First-principles data

DFT-PBEsol predicts that bismuth substituting for tin (site 1 of 2) in PbSn$_3$Te$_4$ (No. 65) (on 1 of 12 sublattice sites) has a substitutional energy of 0.69 eV.

r²SCAN+D3(BJ) predicts that a (11$\bar{2}$0) slab of CaRu$_2$O$_6$ (No. 162) (5.2 Å thick film) has an ionization potential (IP) of 4.79 eV.

PBEsol+DMFT predicts that Cd substituting for In in D019 Ti3In (P63/mmc) (1 in 6) has a largest long-lived d-shell local moment in the paramagnetic state of 0.287 Bohr magnetons and a maximum short-time (τ = 0) d-shell moment of 1.708 Bohr magnetons.

DFT-HSE06 predicts that the (11-20) surface of Ti2Cr2CN3 (R-3m) (7.4 Å film) (remark: doubtful) has an E$_{vac}$ − E$_F$ of 3.88 eV.

DFT-PBEsol gives a neutral W vacancy (site 2 of 2) in VW2TaS8 (P3m1) (36-atom cell) (remark: doubtful) a total spin magnetic moment of the cell of 2.655 Bohr magnetons.

MS-B86bl gives a (110) slab of Hf$_4$TiN$_5$ (No. 87) (14.9 Å thick film) a mean density of states in a window of roughly ±0.2 eV centred on E$_F$ of 0.400 states/eV per atom.

DFT (LDA) gives a (100) slab of Ni$_2$AgSn (No. 40) (8.8 Å thick film) an E$_{vac}$ − E$_F$ of 4.95 eV.

PET-OMat-S+D3(BJ) (machine-learned potential) gives a neutral Sb vacancy in Al5P4Sb (I-4) (40-atom cell, from the pure elements) a formation energy E$_f$ of 3.28 eV.

DFT-r2SCAN predicts that a neutral vacancy on the indium sublattice in YNi$_4$In (No. 216) (24 atoms per supercell) has a mean outward relaxation of the nearest neighbours around the defect of -0.009 Å and a displacement d$_{max}$ of the most displaced host atom of 0.327 Å.

MACE-MPA-0 (machine-learned potential) predicts that a neutral Mg vacancy (site 2 of 3) in Mg5Zn3O8 (P2/m) (32-atom cell, from the pure elements) has a formation energy E$_f$ of 6.48 eV.

rVV10 gives Bi3SbSTe5 (Cm) a calculated maximum gap around the Fermi energy of 0.300 eV and a calculated energy gap between occupied and unoccupied states of 0.300 eV.

DFT (LDA) predicts that a neutral vacancy on the magnesium sublattice in MgIn$_2$GeO$_6$ (No. 146) (40 atoms per supercell) has a total spin magnetic moment of the cell of 2 Bohr magnetons and a highest spin moment of any atom of 0.252 Bohr magnetons.